First-principles data

According to r2SCAN+rVV10, the etch step (*Ge)2(*GeH)Ge(NH2) + HCl(g) → (*Ge)2GeCl(NH2) + *GeH2 (HCl breaking the Ge-Ge dimer bond) on hydrogen-passivated Ge(100)-2×1 surface with one hydrogen atom on each dimer atom (1.28 nm² supercell) has a Ge-Cl distance at the transition state (a bond that the reaction forms) of 3.25 Å, a Ge-H distance at the transition state (a bond that the reaction forms) of 1.74 Å, a scissile Cl–H bond length in the transition structure of 1.88 Å, a TS bond distance of the Ge–Ge bond cleaved in the reaction of 3.10 Å and a lower bound for the imaginary wavenumber at the transition state of 659 1/cm.